| compound | space group | system | theory | result | measured |
|---|---|---|---|---|---|
| Ba₂ZrTiO₆ | P4mm | started as P4mm | PBE | lowest ω_opt(Γ) (< 0 if imaginary) 82.28 cm^-1; relative permittivity εr (electronic contribution, averaged over directions) 5.246; polarization-averaged long-wavelength refractive index 2.291; birefringence Δn (ne − no) -0.099 | - |
| 4H-carborundum | - | +1% uniaxial strain along [0001], other dimensions held | PBEsol | lowest ω_opt(Γ) (< 0 if imaginary) 188.5 cm^-1; relative permittivity εr (electronic contribution, averaged over directions) 7.212 | unstrained SiC (4H, P63mc): electronic permittivity = 6.78 (along c) |